First-principles data

According to N12, Ta6W5Ru (Immm) has a density of states within about 0.4 eV of the Fermi level of 0.586 states/eV per atom. According to r2SCAN-L, gallium at the tin position in AuCu4Sn (F-43m) (1 in every 4 substituted) has a density of states within about 0.4 eV of the Fermi level of 0.370 states/eV per atom. At the vdW-DF-C09 level, a sheet of NbMo4SSe9 shows a density of states within about 0.4 eV of the Fermi level of 0.411 states/eV per atom. At the r2SCAN+SOC level, hafnium at the palladium position in pyrite-type PdSe2 (1 in every 8 substituted) shows a density of states within about 0.4 eV of the Fermi level of 0.603 states/eV per atom. At the GGA-PBEsol level, lithium at the silver position in Y2AgSn (P4/mmm) (1 in every 8 substituted) shows a density of states within about 0.4 eV of the Fermi level of 0.785 states/eV per atom. According to GGA-PBEsol, a neutral scandium vacancy defect (next to 1 As, 3 Bi and 2 P) in ordered Sc2P0.5As0.5Bi (P2/m) (32-atom simulation cell) has a density of states within about 0.4 eV of the Fermi level of 0.410 states/eV per atom. According to GGA-PBEsol, ruthenium at the germanium position in CuAl2-type FeGe2 (1 in every 16 substituted) has a density of states within about 0.4 eV of the Fermi level of 0.639 states/eV per atom, a spin polarisation near the Fermi level of -22.09 %, a net spin moment of the cell of 8.936 μB and a largest spin moment on one atom of 1.309 μB. According to r2SCAN meta-GGA, a neutral cobalt vacancy defect in SrCo6S8 (R-3) (30-atom simulation cell) (remark: doubtful: the average over energy may be far from the value at the Fermi level itself, and can even change the other way) has a density of states within about 0.4 eV of the Fermi level of 0.535 states/eV per atom. According to HSE06 hybrid DFT, Mg4Al7Ge (C2) (large pair separation) has a density of states within about 0.4 eV of the Fermi level of 0.372 states/eV per atom. At the HSE06 hybrid DFT level, a neutral Y vacancy (17-fold site) in Y3Ru2Al9 (Immm) (42-atom cell) shows a density of states within about 0.4 eV of the Fermi level of 0.370 states/eV per atom. According to r2SCAN meta-GGA, La substituting for Ta in α-Ta2C (P-3m1) (1 in 18) has a density of states within about 0.4 eV of the Fermi level of 0.376 states/eV per atom. According to DFT-LDA, sulfur at the selenium position in MgCu2SnSe4 (P-42m) (1 in every 16 substituted) (remark: doubtful: the average over energy may be far from the value at the Fermi level itself, and can even change the other way) has a density of states within about 0.4 eV of the Fermi level of 0.231 states/eV per atom.